Calculated properties

PBEsol run on tetragonal SiS2 (I-42d), Bi substituting for Si, 1 in 16 finished: substitution energy E_sub = 2.7 eV
PBEsol run on SnSi₃C₂Ge₂ (Pm), Nb_Sn center (site 1 of 2), 1 in 4 finished: substitution energy E_sub = 0.6 eV
PBEsol run on Hf₅N₂ (P1̄), Ti_Hf center (site 3 of 3), 1 in 20 finished: substitution energy E_sub = 0.1 eV
PBEsol run on wurtzite-stannite Cu₂CdSiSe₄, Sn_Se center (site 2 of 3), 1 in 16 finished: substitution energy E_sub = 2.2 eV
r2SCAN-L run on Zr5Te6 (P-3m1), I substituting for Te (site 1 of 3), 1 in 18 (remark: doubtful: it includes the strain energy of another functional's geometry) finished: substitution energy E_sub = 0.7 eV
BEEF-vdW run on VMnRuZn (F4̄3m), Al_Zn center, 1 in 8 (remark: doubtful: it includes the strain energy of another functional's geometry) finished: substitution energy E_sub = -1.2 eV
SG4 run on SrMg₂Rh (Cmcm), In_Mg center, 1 in 16 (remark: doubtful: it includes the strain energy of another functional's geometry) finished: substitution energy E_sub = -0.5 eV
PBEsol run on Y₂ZrInC (P4/mmm), Zn_In center, 1 in 6 finished: substitution energy E_sub = 1.3 eV
HSE06 run on orthorhombic CuGeO3 (Pmma), Zn substituting for Cu, 1 in 6 (remark: not the ground state; doubtful: it includes the strain energy of another functional's geometry) finished: substitution energy E_sub = -1.3 eV
PBEsol run on sulvanite-type copper vanadium telluride, W_V center, 1 in 4 finished: substitution energy E_sub = 1.8 eV
rSCAN run on SrPtZn (P63/mmc), In substituting for Zn, 1 in 8 (remark: doubtful: it includes the strain energy of another functional's geometry) finished: substitution energy E_sub = 0.1 eV
r2SCAN run on trimagnesium dinitride (Ia3̄), Ge_N center (site 2 of 2), 1 in 16 finished: substitution energy E_sub = 5.4 eV
r2SCAN run on Ba4Ta2O9 (P63/m), Ge substituting for Ta, 1 in 4 finished: substitution energy E_sub = 7.3 eV
PBEsol run on SrTi₂Nb₂O₆ (Cmmm), N_O center (3-fold site), 1 in 18 finished: substitution energy E_sub = 3.1 eV
PBEsol run on strontium dialuminate (C2/c), Mn_Al center (site 1 of 2), 1 in 8 finished: substitution energy E_sub = 4.2 eV
PBEsol run on Ti₂MoPd (P4/mmm), Re_Mo center, 1 in 8 finished: substitution energy E_sub = -0.6 eV